DFT results

crystal; space group; method; result
CaNi2O4; P-1; r2SCAN+U; "electron density-of-states effective mass 4.5 m0; effective density of states at the conduction band edge at 300 K 2.4e+20 cm⁻³; energy distance to the next-lowest conduction band with the same spin orientation 0.08 eV; valence-band hole effective mass 2.2 m0; valence band DOS mass 4.1 m0; Nv at 300 K 2.1e+20 cm⁻³"
RaCu3O4; Cmmm; r²SCAN; "electron density-of-states effective mass 7.8 m0; effective density of states at the conduction band edge at 300 K 5.5e+20 cm⁻³; energy distance to the next-lowest conduction band with the same spin orientation 0.05 eV; valence-band hole effective mass 0.87 m0; valence band DOS mass 3.3 m0; Nv at 300 K 1.5e+20 cm⁻³"
Na2Ba(SeO3)2; P-1; r²SCAN; "electron density-of-states effective mass 2.8 m0; effective density of states at the conduction band edge at 300 K 1.2e+20 cm⁻³; energy separation to the next conduction band 0.01 eV; valence-band hole effective mass 4.9 m0; valence band DOS mass 7.0 m0; Nv at 300 K 4.6e+20 cm⁻³"
LiCa2C3H; P4/mbm; r²SCAN; "electron density-of-states effective mass 2.1 m0; effective density of states at the conduction band edge at 300 K 7.7e+19 cm⁻³; energy separation to the next conduction band 0.00 eV; valence-band hole effective mass 0.38 m0; valence band DOS mass 0.47 m0; Nv at 300 K 8e+18 cm⁻³"
C16H28N2O5; P1; r2SCAN+rVV10; "electron density-of-states effective mass 8.9 m0; effective density of states at the conduction band edge at 300 K 6.6e+20 cm⁻³; energy separation to the next conduction band 0.63 eV; valence band DOS mass 19 m0; Nv at 300 K 2.1e+21 cm⁻³; valence-band separation Ev1 − Ev2 0.45 eV"
BaPbBe2F8; C2/m; r²SCAN; "electron density-of-states effective mass 4.3 m0; effective density of states at the conduction band edge at 300 K 2.2e+20 cm⁻³; energy separation to the next conduction band 0.75 eV; valence-band hole effective mass 9.8 m0; valence band DOS mass 14 m0; Nv at 300 K 1.4e+21 cm⁻³"
Cs2Ce2PaS6; C2/m; r2SCAN+rVV10; "electron density-of-states effective mass 12 m0; effective density of states at the conduction band edge at 300 K 1e+21 cm⁻³; energy distance to the next-lowest conduction band with the same spin orientation 0.00 eV; energy separation to the opposite-spin conduction band minimum 0.26 eV; valence-band hole effective mass 15 m0; valence band DOS mass 7.1 m0"
BaU2Te5; I4/mcm; r2SCAN+rVV10; "electron density-of-states effective mass 5.1 m0; effective density of states at the conduction band edge at 300 K 2.9e+20 cm⁻³; energy distance to the next-lowest conduction band with the same spin orientation 0.10 eV; valence-band hole effective mass 0.44 m0; valence band DOS mass 0.53 m0; Nv at 300 K 9.8e+18 cm⁻³"